## Zr2S3 (C2/m), (010) surface, 21.4 Å film
r2SCAN+SOC results
density of electronic states g(E) within roughly 0.2 eV on either side of the Fermi level: 0.368 states/eV per atom

## intermetallic La2Au3Zn4Ga (P-4m2, tetragonal), neutral Au(La) center, vs. pure elements, 30 atoms/cell
r²SCAN results
formation energy E_f: 3.16 eV

## eldfellite (NaFeS2O8), Co(Fe) center, 1 out of 4
PBEsol+DMFT results
remark: not the ground state
largest long-lived d-shell local moment in the paramagnetic state: 4.726 μ_B
largest instantaneous d-shell magnetic moment: 4.751 μ_B

## intermetallic Ti3Ag3Au (Cmcm, orthorhombic)
MACE-MPA-0 (machine-learned potential) results
G_Hill: 34.47 GPa
aggregate Young's modulus Y (VRH): 94.18 GPa
highest phonon frequency at q = 0 for the cell used in the calculation: 255.9 cm⁻¹
enthalpy of mixing ΔH_mix from the I4/mmm end members Ti3Au4 and Ti3Ag4: -9.713 meV atom⁻¹
polycrystalline Poisson's ratio ν (Hill average): 0.366
polycrystalline P-wave velocity: 4.235 km s⁻¹

## beta-PbO2 (P42/mnm)
HSE results
computed highest occupied to lowest unoccupied eigenvalue gap: 0.000 eV

## MgCd3S3Te (Cm, monoclinic), Bi(Te) center (next to 3 Cd and 1 Mg), 1 out of 4
TASK results
remark: doubtful
net spin magnetisation per cell: 0.333 μ_B
largest on-site spin moment: 0.084 μ_B

## Ti2VGe6 (titanium vanadium germanide) (C222, orthorhombic), neutral Va(Ge) center (next to 5 Ge, 4 Ti and 1 V), supercell size: 36 atoms
GGA-PBEsol results
density of electronic states g(E) within roughly 0.4 eV on either side of the Fermi level: 0.524 states/eV per atom

## LaUAs2 (lanthanum uranium arsenide) (P4/mmm, tetragonal), (110) surface, 5.9 Å thick film
r²SCAN results
net magnetic moment μ: 0.74 μB per atom

## TiCoAl2 (R-3m), (11-20) surface, 6.9 Å film
r²SCAN results
net magnetic moment μ: 0.58 μB per atom

## Pt2Se3Te (C2/m, monoclinic)
rev-vdW-DF2 results
computed bandgap energy: 0.00 eV

## In2MnHfTiS6 (C2)
GGA-PBEsol results
net magnetic moment μ: 0.42 μB per atom

## Cd4HgS2Se3 (Cm, monoclinic)
r²SCAN results
computed largest eigenvalue gap in the neighborhood of the Fermi level: 0.473 eV
computed highest occupied to lowest unoccupied eigenvalue gap: 0.473 eV